[ωB97M-V/SMD//B3LYP-D4] acid hydrolysis of the Si–O bond in Si(OH)₃-OAl(OH)₂(H₂O) (aluminum silicate cluster model) with H₃O⁺ in aqueous solution, 3 further explicit waters, etchant at 1 mol/L, associative path (remark: this method missed its lab check; includes the metal's uptake of water; the metal may hold too few waters; forms with a further bridge, which can be much lower, were left out): electronic energy of the pre-reaction complex with respect to the separated reactants = -88.1 kJ/mol, E_elec rel. to isolated reactants (TS1, Si-O formation, 2 × H transfer) = -23.7 kJ/mol, electronic energy of INT1 (adduct) relative to the isolated reactants = -29.6 kJ/mol, electronic energy ΔE of the second TS (transfer of H) measured from the separated reactants = -11.6 kJ/mol, E_elec rel. to isolated reactants (2nd intermediate, adduct) = -27.8 kJ/mol, E_elec(TS3, Si–O cleavage) − ΣE_elec(isolated reactants) = -18.5 kJ/mol
[ωB97M-V/SMD//B3LYP-D4] aqueous reaction Si(OH)₃-NH₂ + HF + H₃O⁺ (Si–N cleavage, silicon nitride cluster model), 3 further explicit waters, etchant at 1 mol/L, its parts already together, associative path (remark: this method missed its lab check): electronic energy of the pre-reaction complex with respect to the separated reactants = -90.0 kJ/mol, E_el(TS1) − E_el(separated reactants) for Si–F bond formation with H transfer = -78.5 kJ/mol, E_el(adduct intermediate) − E_el(separated reactants) = -143.4 kJ/mol, electronic energy ΔE_el of the second TS (H transfer with rupture of the Si–N bond) referenced to the infinitely separated reactants = -104.4 kJ/mol, relative electronic energy of the product complex (separated reactants set to zero) = -183.5 kJ/mol
[ωB97M-V/SMD//B3LYP-D4] NH₃-assisted Si-O hydrolysis step in aqueous etching of SiO₂ (modeled by the Si(OSiH₃)F₂-OSiH₃ cluster), 3 further explicit waters, etchant at 1 mol/L, associative path (remark: this method missed its lab check): electronic energy of the pre-reaction complex with respect to the separated reactants = -34.6 kJ/mol, E_el(TS1) − E_el(separated reactants) for Si–O bond formation with H transfer = -29.7 kJ/mol, E_el(adduct intermediate) − E_el(separated reactants) = -101.0 kJ/mol, relative electronic energy of TS2 (Si-O scission, separated reactants as zero) = -39.3 kJ/mol, relative electronic energy of the product complex (separated reactants set to zero) = -92.5 kJ/mol
[ωB97M-V/SMD//B3LYP-D4] aqueous oxidation of the Si-Si bond of Si(OH)-Si under the dimer of a nine-atom cage cut from Si(100) and capped with H (a cluster model of silicon) by HO2⁻, 3 further explicit waters, etchant at 1 mol/L, multistep oxidation (remark: this method missed its lab check): electronic energy of the pre-reaction complex with respect to the separated reactants = -76.0 kJ/mol, relative electronic energy of TS1 (Si–O bond forming, separated reactants = 0) = -54.4 kJ/mol, E_el(adduct intermediate) − E_el(separated reactants) = -72.6 kJ/mol, electronic energy of the second transition state relative to the separated reactants (Si-O forms, Si-Si breaks, O-O breaks and H transfer) = -51.5 kJ/mol, relative electronic energy of the product complex (separated reactants set to zero) = -584.8 kJ/mol
[ωB97M-V/SMD//B3LYP-D4] H₃PO₄ attack on a GaF₂(H₂O)-OGa(OH)₂(H₂O) cluster representing Ga₂O₃ with Ga–O bond rupture in aqueous medium, 3 further explicit waters, etchant at 1 mol/L, a path on which the metal first binds the new group (remark: this method missed its lab check; includes the metal's uptake of water; the metal may hold too few waters; forms with a further bridge, which can be much lower, were left out): electronic energy of the pre-reaction complex with respect to the separated reactants = -114.1 kJ/mol, relative electronic energy of TS1 (Ga–O bond forming, separated reactants = 0) = -88.4 kJ/mol, first-intermediate electronic energy (after the metal binds a new group other than water, before bond cleavage) referenced to the reactants at infinite separation = -106.6 kJ/mol, electronic energy of TS2 (3 H transfers) relative to the separated reactants = -99.5 kJ/mol, relative electronic energy of intermediate 2 with the bond uncleaved and a new ligand other than water at the metal center (separated reactants = 0) = -141.5 kJ/mol, E_elec(TS3, Ga–O cleavage) − ΣE_elec(isolated reactants) = -100.4 kJ/mol
[ωB97M-V/SMD//B3LYP-D4] the aqueous cleavage of the Si-Br bond of SiH(SiH3)2-Br (a cluster model of silicon after a halogen's etch) by acid hydrolysis with H3O⁺, 3 further explicit waters, etchant at 1 mol/L, associative path (remark: this method missed its lab check; probably too high, as the hydronium must stay beside the bond): electronic energy of the pre-reaction complex with respect to the separated reactants = -24.8 kJ/mol, E_el(adduct intermediate) − E_el(separated reactants) = -21.7 kJ/mol, electronic energy ΔE_el of the second TS (H transfer with rupture of the Si–Br bond) referenced to the infinitely separated reactants = -9.1 kJ/mol, relative electronic energy of the product complex (separated reactants set to zero) = -16.1 kJ/mol
[ωB97M-V/SMD//B3LYP-D4] the aqueous cleavage of the Ge-O bond of GeCl3-OGeH3 (a cluster model of GeO2) by F⁻, 3 further explicit waters, etchant at 1 mol/L, associative path (remark: this method missed its lab check): electronic energy of the pre-reaction complex with respect to the separated reactants = -26.2 kJ/mol, relative electronic energy of TS1 (Ge–F bond forming, separated reactants = 0) = -26.3 kJ/mol, electronic energy of INT1 (adduct) relative to the isolated reactants = -82.6 kJ/mol, electronic energy of TS2 (Ge–O bond formation) relative to separated reactants = -68.9 kJ/mol, E_elec rel. to isolated reactants (2nd intermediate, adduct) = -91.9 kJ/mol, third transition-state electronic energy for 3 hydrogen transfers, referenced to infinitely separated reactants = -61.2 kJ/mol
[ωB97M-V/SMD//B3LYP-D4] aqueous-phase Si–N bond rupture by H₃PO₄ at a corner SiF-NH linkage (silicon nitride modelled as a Si₄(NH)₆ cage with H on its other corners), 3 further explicit waters, etchant at 1 mol/L, associative path (remark: this method missed its lab check): electronic energy of the pre-reaction complex with respect to the separated reactants = -61.4 kJ/mol, relative electronic energy of TS1 (Si–O bond forming, separated reactants = 0) = -40.7 kJ/mol, electronic energy of INT1 (adduct) relative to the isolated reactants = -87.9 kJ/mol, E_elec rel. to isolated reactants (2nd intermediate, adduct) = -97.8 kJ/mol, relative electronic energy of TS2 (Si-N scission, separated reactants as zero) = -103.4 kJ/mol, relative electronic energy of the product complex (separated reactants set to zero) = -194.9 kJ/mol
[ωB97M-V/SMD//B3LYP-D4] the aqueous cleavage of the Ge-Ge bond of GeH(GeH3)(OH)-GeH3 (a cluster model of germanium) by F⁻, 3 further explicit waters, etchant at 1 mol/L, direct path with no adduct (remark: this method missed its lab check): electronic energy of the pre-reaction complex with respect to the separated reactants = -42.9 kJ/mol, electronic energy of the first transition state relative to the separated reactants (Ge-F forms and Ge-Ge breaks) = 47.6 kJ/mol, electronic energy ΔE of the intermediate (scissile bond broken, incoming group attached to the center) with respect to the free reactants = 42.7 kJ/mol, electronic energy ΔE of the second TS (transfer of H) measured from the separated reactants = 84.5 kJ/mol, relative electronic energy of the product complex (separated reactants set to zero) = -16.5 kJ/mol
[ωB97M-V/SMD//B3LYP-D4] Si–Sn bond cleavage in SiF₃-SnH₃ (a cluster model of SiGeSn) by HF₂⁻ in aqueous solution, 3 further explicit waters, etchant at 1 mol/L, associative path (remark: this method missed its lab check): electronic energy of the pre-reaction complex with respect to the separated reactants = -31.6 kJ/mol, electronic energy of INT1 (adduct) relative to the isolated reactants = -73.5 kJ/mol, electronic energy of the second transition state relative to the separated reactants (Si-F forms and H transfer) = -63.6 kJ/mol, E_elec rel. to isolated reactants (2nd intermediate, adduct) = -93.3 kJ/mol, E_elec(TS3, Si–Sn cleavage) − ΣE_elec(isolated reactants) = -82.3 kJ/mol, electronic energy of the third intermediate relative to the separated reactants (with the bond broken and a new group on the center) = -92.7 kJ/mol
[ωB97M-V/SMD//B3LYP-D4] In-N cleavage by HF(aq) in a model of InN in alkali (cluster: [In(OH)₃-NH₂]⁻), 3 further explicit waters, etchant at 1 mol/L, a path on which the metal first binds the new group (remark: this method missed its lab check; includes the metal's uptake of water; the metal may hold too few waters): electronic energy of the pre-reaction complex with respect to the separated reactants = -155.9 kJ/mol, relative electronic energy of TS1 (In–F bond forming, separated reactants = 0) = -132.5 kJ/mol, ΔE_el of the intermediate vs. separated reactants (scissile bond intact, new non-aqua ligand on the metal) = -173.0 kJ/mol, relative electronic energy of TS2 (In-N scission, separated reactants as zero) = -124.5 kJ/mol, relative electronic energy of the product complex (separated reactants set to zero) = -135.3 kJ/mol
[ωB97M-V/SMD//B3LYP-D4] NH₄⁺-assisted cleavage by F⁻ of the Si–O bond in a Si(OH)₃-OSi(OH)₃ cluster representing SiO₂ in water, 3 further explicit waters, etchant at 1 mol/L, its parts already together, associative path (remark: this method missed its lab check): electronic energy of the pre-reaction complex with respect to the separated reactants = -76.8 kJ/mol, relative electronic energy of TS1 (Si–F bond forming, separated reactants = 0) = -55.2 kJ/mol, E_el(adduct intermediate) − E_el(separated reactants) = -74.7 kJ/mol, relative electronic energy of TS2 (Si-O scission, separated reactants as zero) = -30.3 kJ/mol, relative electronic energy of the product complex (separated reactants set to zero) = -53.5 kJ/mol
[ωB97M-V/SMD//B3LYP-D4] aqueous oxidation of the Si-H bond of Si(OSiH3)3-H (a cluster model of silicon's native oxide) by ClO⁻, 3 further explicit waters, etchant at 1 mol/L, multistep oxidation (remark: this method missed its lab check): electronic energy of the pre-reaction complex with respect to the separated reactants = -29.1 kJ/mol, relative electronic energy of TS1 (Si–O bond forming, separated reactants = 0) = -35.5 kJ/mol, E_el(adduct intermediate) − E_el(separated reactants) = -51.4 kJ/mol, electronic energy of the second transition state relative to the separated reactants (H-O forms, Si-H breaks and O-Cl breaks) = -4.4 kJ/mol, relative electronic energy of the product complex (separated reactants set to zero) = -489.7 kJ/mol
[ωB97M-V/SMD//B3LYP-D4] Si–Si bond scission by aqueous HF₂⁻ in SiH₂(OH)-Si(SiH₃)₂GeH₃ (SiGe cluster model), 3 further explicit waters, etchant at 1 mol/L, associative path (remark: this method missed its lab check): electronic energy of the pre-reaction complex with respect to the separated reactants = -39.8 kJ/mol, electronic energy of INT1 (adduct) relative to the isolated reactants = -8.3 kJ/mol, electronic energy of the second transition state relative to the separated reactants (Si-F forms, Si-O breaks and H transfer) = 11.5 kJ/mol, E_elec rel. to isolated reactants (2nd intermediate, adduct) = -53.8 kJ/mol, electronic energy of the third transition state relative to the separated reactants (Si-Si breaks and H transfer) = -4.5 kJ/mol, electronic energy of the third intermediate relative to the separated reactants (with the bond broken and a new group on the center) = -47.5 kJ/mol
[ωB97M-V/SMD//B3LYP-D4] aqueous cleavage of the Sn-O bond of Sn(OH)3-OGa(OH)2(H2O) (a cluster model of an oxide of In, Ga, Zn or Sn, such as IGZO or ITO) by H2O2 (keeping its O-O bond), 3 further explicit waters, etchant at 1 mol/L, a path on which the metal first binds the new group (remark: this method missed its lab check; includes the metal's uptake of water; the metal may hold too few waters; forms with a further bridge, which can be much lower, were left out): electronic energy of the pre-reaction complex with respect to the separated reactants = -137.8 kJ/mol, relative electronic energy of TS1 (Sn–O bond forming, separated reactants = 0) = -86.5 kJ/mol, first-intermediate electronic energy (after the metal binds a new group other than water, before bond cleavage) referenced to the reactants at infinite separation = -95.9 kJ/mol, electronic energy of TS2 (2 H transfers) relative to the separated reactants = -81.9 kJ/mol, relative electronic energy of intermediate 2 with the bond uncleaved and a new ligand other than water at the metal center (separated reactants = 0) = -135.3 kJ/mol, third transition-state electronic energy for 2 hydrogen transfers, referenced to infinitely separated reactants = -77.4 kJ/mol
[ωB97M-V/SMD//B3LYP-D4] aqueous cleavage of the Si-O bond of Si(SiH3)3-OH (a cluster model of silicon) by F⁻, 3 further explicit waters, etchant at 1 mol/L, associative path (remark: this method missed its lab check): electronic energy of the pre-reaction complex with respect to the separated reactants = -46.9 kJ/mol, relative electronic energy of TS1 (Si–F bond forming, separated reactants = 0) = -27.2 kJ/mol, E_el(adduct intermediate) − E_el(separated reactants) = -34.8 kJ/mol, ΔE_el(TS2, Si–O cleavage + 2 H transfers) vs. separated reactants = 19.7 kJ/mol, relative electronic energy of the product complex (separated reactants set to zero) = -33.5 kJ/mol
[ωB97M-V/SMD//B3LYP-D4] Si-Cl bond scission by NH₃ in the halogen-etched Si model cluster Si(SiH₃)₃-Cl in water, 3 further explicit waters, etchant at 1 mol/L, associative path (remark: this method missed its lab check): electronic energy of the pre-reaction complex with respect to the separated reactants = -32.8 kJ/mol, relative electronic energy of TS1 (Si–N bond forming, separated reactants = 0) = -19.6 kJ/mol, E_el(adduct intermediate) − E_el(separated reactants) = -70.9 kJ/mol
[ωB97M-V/SMD//B3LYP-D4] the aqueous oxidation of the Ge-Ge bond of GeH(GeH3)F-GeH3 (a cluster model of germanium) by peracetic acid, 3 further explicit waters, etchant at 1 mol/L, multistep oxidation (remark: this method missed its lab check): electronic energy of the pre-reaction complex with respect to the separated reactants = -36.1 kJ/mol, E_elec rel. to isolated reactants (TS1, Ge-O formation, 2 × H transfer) = 7.6 kJ/mol, E_el(adduct intermediate) − E_el(separated reactants) = 4.9 kJ/mol, electronic energy of the second transition state relative to the separated reactants (Ge-O forms, Ge-Ge breaks and O-O breaks) = 67.6 kJ/mol, relative electronic energy of the product complex (separated reactants set to zero) = -417.7 kJ/mol
[ωB97M-V/SMD//B3LYP-D4] In–N oxidation by H₂O₂(aq) in InN modeled as the InCl₂(H₂O)-NH₂ cluster, 3 further explicit waters, etchant at 1 mol/L, multistep oxidation (remark: this method missed its lab check; includes the metal's uptake of water; the metal may hold too few waters): electronic energy of the pre-reaction complex with respect to the separated reactants = -62.5 kJ/mol, ΔE_el of the intermediate vs. separated reactants (scissile bond intact, new non-aqua ligand on the metal) = -75.5 kJ/mol, relative electronic energy of the product complex (separated reactants set to zero) = -157.9 kJ/mol
[ωB97M-V/SMD//B3LYP-D4] Si-H bond cleavage in Si(SiH₃)₃-H (Si cluster model) by aqueous HCl, 3 further explicit waters, etchant at 1 mol/L, its parts already together, direct path with no adduct (remark: this method missed its lab check): electronic energy of the pre-reaction complex with respect to the separated reactants = -27.8 kJ/mol, electronic energy of the transition state relative to the separated reactants (Si-Cl forms, Si-H breaks and H transfer) = 65.7 kJ/mol, relative electronic energy of the product complex (separated reactants set to zero) = -39.5 kJ/mol
[ωB97M-V/SMD//B3LYP-D4] silicon nitride wet-etch step in which water, aided by HF, cleaves the Si-N bond of the model cluster SiF₃-NHSiH₃ in aqueous solution, 3 further explicit waters, etchant at 1 mol/L, associative path (remark: this method missed its lab check): electronic energy of the pre-reaction complex with respect to the separated reactants = -26.3 kJ/mol, electronic energy of INT1 (adduct) relative to the isolated reactants = -47.6 kJ/mol, electronic energy of TS2 (4 H transfers) relative to the separated reactants = -34.8 kJ/mol, E_elec rel. to isolated reactants (2nd intermediate, adduct) = -78.9 kJ/mol, relative electronic energy of the product complex (separated reactants set to zero) = -108.7 kJ/mol
[ωB97M-V/SMD//B3LYP-D4] the aqueous cleavage of the Si-Si bond of SiH2F-SiH3 (a cluster model of silicon) by OH⁻, 3 further explicit waters, etchant at 1 mol/L, associative path (remark: this method missed its lab check): electronic energy of the pre-reaction complex with respect to the separated reactants = -21.8 kJ/mol, electronic energy of INT1 (adduct) relative to the isolated reactants = -93.6 kJ/mol, relative electronic energy of TS2 (Si–Si scission, separated reactants = 0) = -65.5 kJ/mol, relative electronic energy of the second intermediate (bond cleaved, new group at the center, separated reactants set to zero) = -68.4 kJ/mol, electronic energy of TS3 (H transfer) relative to the separated reactants = -64.7 kJ/mol, relative electronic energy of the product complex (separated reactants set to zero) = -181.6 kJ/mol
[ωB97M-V/SMD//B3LYP-D4] Si-Si scission by F⁻(aq) (Si model cluster: Si(OH)₃-SiH₃), 4 further explicit waters, etchant at 1 mol/L, associative path (remark: this method missed its lab check): electronic energy of the pre-reaction complex with respect to the separated reactants = -58.7 kJ/mol, relative electronic energy of TS1 (Si–F bond forming, separated reactants = 0) = -34.0 kJ/mol, electronic energy of INT1 (adduct) relative to the isolated reactants = -48.4 kJ/mol, relative electronic energy of TS2 (Si–Si scission, separated reactants = 0) = -23.8 kJ/mol, relative electronic energy of the second intermediate (bond cleaved, new group at the center, separated reactants set to zero) = -50.7 kJ/mol, electronic energy of TS3 (H transfer) relative to the separated reactants = -33.1 kJ/mol
[ωB97M-V/SMD//B3LYP-D4] aqueous cleavage of the Ge-Ge bond of Ge(GeH3)(OH)2-GeH3 (a cluster model of germanium) by water (helped by F⁻), 3 further explicit waters, etchant at 1 mol/L, direct path with no adduct (remark: this method missed its lab check): electronic energy of the pre-reaction complex with respect to the separated reactants = -53.0 kJ/mol, electronic energy of the first transition state relative to the separated reactants (Ge-O forms, Ge-Ge breaks and H transfer) = 56.5 kJ/mol, electronic energy of the first intermediate relative to the separated reactants (with the bond broken and a new group on the center) = 50.5 kJ/mol, electronic energy ΔE of the second TS (transfer of H) measured from the separated reactants = 56.4 kJ/mol, relative electronic energy of the second intermediate (bond cleaved, new group at the center, separated reactants set to zero) = 54.0 kJ/mol, electronic energy of TS3 (H transfer) relative to the separated reactants = 60.0 kJ/mol
[ωB97M-V/SMD//B3LYP-D4] aqueous cleavage of the Si-N bond of Si(NH2)3-NH2 (a cluster model of silicon nitride) by H2O2 (keeping its O-O bond), 3 further explicit waters, etchant at 1 mol/L, associative path (remark: this method missed its lab check): electronic energy of the pre-reaction complex with respect to the separated reactants = -49.9 kJ/mol, relative electronic energy of TS1 (Si–O bond forming, separated reactants = 0) = -5.4 kJ/mol, E_el(adduct intermediate) − E_el(separated reactants) = -78.9 kJ/mol, relative electronic energy of TS2 (Si-N scission, separated reactants as zero) = -51.6 kJ/mol, relative electronic energy of the product complex (separated reactants set to zero) = -119.3 kJ/mol
[ωB97M-V/SMD//B3LYP-D4] wet-etch step in which aqueous HF₂⁻ cleaves the SiC or SiCO model cluster Si(CH₂SiH₃)F₂-CH₂SiH₃ at the Si-C bond, 3 further explicit waters, etchant at 1 mol/L, associative path (remark: this method missed its lab check): electronic energy of the pre-reaction complex with respect to the separated reactants = -26.8 kJ/mol, relative electronic energy of TS1 (Si–F bond forming, separated reactants = 0) = -23.1 kJ/mol, E_el(adduct intermediate) − E_el(separated reactants) = -41.1 kJ/mol, electronic energy ΔE_el of the second TS (H transfer with rupture of the Si–C bond) referenced to the infinitely separated reactants = 80.3 kJ/mol, relative electronic energy of the product complex (separated reactants set to zero) = -153.5 kJ/mol
[ωB97M-V/SMD//B3LYP-D4] aqueous cleavage of the Si-O bond of SiF2-O in the ring SiF2O(SiH2O)4 (a cluster model of SiO2) by acid hydrolysis with H3O⁺, 3 further explicit waters, etchant at 1 mol/L, associative path (remark: this method missed its lab check; probably too high, as the hydronium must stay beside the bond): electronic energy of the pre-reaction complex with respect to the separated reactants = -30.3 kJ/mol, relative electronic energy of TS1 (Si–O bond forming, separated reactants = 0) = -11.7 kJ/mol, electronic energy of INT1 (adduct) relative to the isolated reactants = -25.8 kJ/mol, electronic energy ΔE of the second TS (transfer of H) measured from the separated reactants = 5.4 kJ/mol, E_elec rel. to isolated reactants (2nd intermediate, adduct) = 4.1 kJ/mol, electronic energy of TS3 (H transfer) relative to the separated reactants = 12.0 kJ/mol
[ωB97M-V/SMD//B3LYP-D4] aqueous cleavage of the Sn-O bond of Sn(CH3)(OH)2-OSn(OH)2CH3 (a cluster model of a tin-oxo resist) by H2PO4⁻, 3 further explicit waters, etchant at 1 mol/L, a path on which the metal first binds the new group (remark: this method missed its lab check; includes the metal's uptake of water; the metal may hold too few waters; forms with a further bridge, which can be much lower, were left out): electronic energy of the pre-reaction complex with respect to the separated reactants = -85.0 kJ/mol, first-intermediate electronic energy (after the metal binds a new group other than water, before bond cleavage) referenced to the reactants at infinite separation = -120.3 kJ/mol, electronic energy ΔE of the second TS (transfer of H) measured from the separated reactants = -101.2 kJ/mol, relative electronic energy of intermediate 2 with the bond uncleaved and a new ligand other than water at the metal center (separated reactants = 0) = -106.0 kJ/mol, E_elec(TS3, Sn–O cleavage) − ΣE_elec(isolated reactants) = -76.0 kJ/mol, relative electronic energy of the product complex (separated reactants set to zero) = -80.2 kJ/mol
[ωB97M-V/SMD//B3LYP-D4] Si–Br bond cleavage in SiH₃-Br by HF₂⁻ in aqueous solution, 3 further explicit waters, etchant at 1 mol/L, associative path (remark: this method missed its lab check): electronic energy of the pre-reaction complex with respect to the separated reactants = -14.0 kJ/mol, E_el(adduct intermediate) − E_el(separated reactants) = -81.7 kJ/mol, relative electronic energy of the product complex (separated reactants set to zero) = -98.7 kJ/mol
[ωB97M-V/SMD//B3LYP-D4] Ge–Si oxidation by H₂O₂(aq) in SiGe modeled as the GeH(GeH₃)(SiH₃)-SiH₃ cluster, 3 further explicit waters, etchant at 1 mol/L, multistep oxidation (remark: this method missed its lab check): electronic energy of the pre-reaction complex with respect to the separated reactants = -25.3 kJ/mol, electronic energy of the intermediate relative to the separated reactants (with the bond broken and nothing in its place) = 42.0 kJ/mol, electronic energy of the second transition state relative to the separated reactants (Ge-O forms and O-O breaks) = 87.0 kJ/mol, relative electronic energy of the product complex (separated reactants set to zero) = -451.2 kJ/mol
[ωB97M-V/SMD//B3LYP-D4] H₃PO₄-assisted Si-O hydrolysis step in aqueous etching of SiO₂ (modeled by the Si(OSiH₃)₃-OSiH₃ cluster), 3 further explicit waters, etchant at 1 mol/L, direct path with no adduct (remark: this method missed its lab check): electronic energy of the pre-reaction complex with respect to the separated reactants = -38.6 kJ/mol, electronic energy of the transition state relative to the separated reactants (Si-O forms, Si-O breaks and 4 H transfers) = 33.9 kJ/mol, relative electronic energy of the product complex (separated reactants set to zero) = -35.1 kJ/mol
[ωB97M-V/SMD//B3LYP-D4] HF attack on a ScF₂(H₂O)-OSc(OH)₂(H₂O) cluster representing Sc₂O₃ with Sc–O bond rupture in aqueous medium, 3 further explicit waters, etchant at 1 mol/L, a path on which the metal first binds the new group (remark: this method missed its lab check; includes the metal's uptake of water; the metal may hold too few waters; forms with a further bridge, which can be much lower, were left out): electronic energy of the pre-reaction complex with respect to the separated reactants = -158.3 kJ/mol, relative electronic energy of TS1 (Sc–F bond forming, separated reactants = 0) = -146.0 kJ/mol, ΔE_el of the intermediate vs. separated reactants (scissile bond intact, new non-aqua ligand on the metal) = -201.9 kJ/mol, relative electronic energy of TS2 (Sc-O scission, separated reactants as zero) = -155.7 kJ/mol, relative electronic energy of the product complex (separated reactants set to zero) = -153.9 kJ/mol